Computed values

[r2SCAN on HSE06 geometries] 4H-SiC (P63mc), As on Si's site next to vanadium (V, which isn't a vacancy) on Si's site, 4H polytype, charge +1, spin 1/2, on the hexagonal site of Si and the quasi-cubic site of Si, about Cs symmetry, nucleus: Si with 4 C at 1.86 to 1.89 Å, 3.11 Å from the atom with the most spin, mean of 2 alike: atomic spin population (Voronoi partitioning) = 0.010 electrons
[r2SCAN on HSE06 geometries] alpha-quartz germanium dioxide, Al incorporated on the Ge sublattice complexed with Hf incorporated on the Ge sublattice, charge 0, spin 1/2, about C1 symmetry, nucleus: Hf with 4 O at 1.91 to 2.03 Å, part of the defect, 2.03 Å from the atom with the most spin (remark: HSE06, which gave the structure, may spread the hole too far): atomic spin population (Voronoi partitioning) = -0.007 electrons
[PBEsol on HSE06 geometries] 2H-aluminum nitride, Sr incorporated on the Al sublattice, charge +2, spin 3/2, about Cs symmetry, nucleus: Al with 4 N at 1.84 to 1.91 Å, 1.91 Å from the atom with the most spin, mean of 4 alike (remark: the ground state is unsure): atomic spin population (Voronoi partitioning) = -0.002 electrons
[r2SCAN on HSE06 geometries] α-quartz silica (P3221), Hf incorporated on the Si sublattice complexed with P incorporated on the Si sublattice, charge 0, spin 1/2, about C1 symmetry, nucleus: P with 4 O at 1.58 to 1.73 Å, part of the defect and with the most spin (remark: this charge is never the stable one): atomic spin population (Voronoi partitioning) = 0.550 electrons
[DD-PBE0 on HSE06 geometries] beta-Si3N4 (P63/m), Hf on Si's site next to O on N's site, charge 0, spin 1/2, on the N site with 3 Si at a mean 1.73 Å, about Cs symmetry, nucleus: Si with 1 O at 1.70 Å and 3 N at 1.70 to 1.75 Å, 2.96 Å from the atom with the most spin (remark: this charge is never the stable one): atomic spin population (Voronoi partitioning) = 0.015 electrons
[PBEsol on HSE06 geometries] wurtzite GaN (P63mc), Cd on Ga's site next to interstitial F, charge -1, spin 1/2, about C1 symmetry, nucleus: F with 3 Ga at 1.99 to 2.17 Å, 1 N at 2.24 Å and 1 Cd at 2.37 Å, part of the defect, 2.24 Å from the atom with the most spin: atomic spin population (Voronoi partitioning) = 0.050 electrons
[HSE] C-type yttrium oxide, Al incorporated on the Y sublattice, charge +1, spin 1/2, on the Y site with 6 O at a mean 2.28 Å, about C1 symmetry, nucleus: Y with 6 O at 2.23 to 2.40 Å, 2.34 Å from the atom with the most spin: atomic spin population (Voronoi partitioning) = -0.007 electrons, N_s↑ − N_s↓ in the atom's PAW sphere = -0.001 electrons, l = 1 component of the spin population in the atom's PAW sphere = -0.005 electrons, d-orbital spin population in the atom's PAW sphere = -0.007 electrons
[DD-PBE0 on HSE06 geometries] hafnon (hafnium silicate), Al incorporated on the Si sublattice complexed with Si on the Hf site, charge 0, spin 1/2, about C1 symmetry, nucleus: Al with 4 O at 1.73 to 1.87 Å, part of the defect, 1.87 Å from the atom with the most spin (remark: a lower, rearranged state exists): atomic spin population (Voronoi partitioning) = -0.002 electrons
[r2SCAN on HSE06 geometries] monoclinic HfO2 (P21/c), W on Hf's site next to a vacancy of O, charge +1, spin 1/2, on the O site with 4 Hf at a mean 2.20 Å, about C1 symmetry, nucleus: Hf with 6 O at 2.04 to 2.20 Å, 3.4 Å from the atom with the most spin: atomic spin population (Voronoi partitioning) = -0.022 electrons
[r2SCAN on HSE06 geometries] HfZrO4 (Pc), Si on Hf's site next to Sr on Hf's site, polar orthorhombic phase, Hf and Zr in alternate (001) planes, charge -1, spin 1/2, about C1 symmetry, nucleus: Hf with 7 O at 2.07 to 2.21 Å, 2.14 Å from the atom with the most spin (remark: this charge is never the stable one): atomic spin population (Voronoi partitioning) = -0.008 electrons
[HSE] zinc-blende SiGe, Ta incorporated on the Si sublattice, an ordered alloy, charge -1, spin 1, about Td symmetry, nucleus: Si with 4 Ge at 2.40 Å, 6.8 Å from the atom with the most spin, mean of 12 alike: atomic spin population (Voronoi partitioning) = 0.001 electrons
[HSE] monoclinic zirconia, Y incorporated on the Zr sublattice complexed with interstitial H, charge -1, spin 1/2, about C1 symmetry, nucleus: Y with 7 O at 2.16 to 2.36 Å, part of the defect, 4.25 Å from the atom with the most spin (remark: this charge is never the stable one): atomic spin population (Voronoi partitioning) = 0.000 electrons
[r2SCAN on HSE06 geometries] rutile tin dioxide, Cu incorporated on the Sn sublattice, charge 0, spin 3/2, about C2v symmetry, nucleus: Sn with 6 O at 2.05 to 2.08 Å, 3.69 Å from the atom with the most spin, mean of 4 alike (remark: the ground state is unsure): atomic spin population (Voronoi partitioning) = 0.001 electrons
[HSE] monoclinic gallium oxide, F incorporated on the O sublattice complexed with Li incorporated on the Ga sublattice, charge +2, spin 3/2, on the Ga site with 4 O at a mean 1.84 Å and the O site with 4 Ga at a mean 2.01 Å, about Cs symmetry, nucleus: F with 1 Li at 1.79 Å and 1 Ga at 2.10 Å, part of the defect, 3.24 Å from the atom with the most spin (remark: the ground state is unsure): atomic spin population (Voronoi partitioning) = -0.001 electrons
[HSE] sapphire (alumina), Cl incorporated on the O sublattice complexed with Mg incorporated on the Al sublattice, charge +1, spin 1/2, about C1 symmetry, nucleus: Al with 5 O at 1.77 to 2.02 Å and 1 Cl at 2.26 Å, 2.02 Å from the atom with the most spin (remark: this charge is never the stable one): atomic spin population (Voronoi partitioning) = -0.005 electrons, N_s↑ − N_s↓ in the atom's PAW sphere = -0.001 electrons, l = 1 component of the spin population in the atom's PAW sphere = -0.002 electrons, d-orbital spin population in the atom's PAW sphere = -0.001 electrons
[DD-PBE0 on HSE06 geometries] c-silicon, substitutional W atom, charge -1, spin 1/2, about D2d symmetry, nucleus: Si with 4 Si at 2.36 Å, 6.66 Å from the atom with the most spin, mean of 8 alike: atomic spin population (Voronoi partitioning) = 0.000 electrons